DFT results

At the r2SCAN level, SrAuSi in No. 194 shows a formation enthalpy of -0.71 eV atom⁻¹.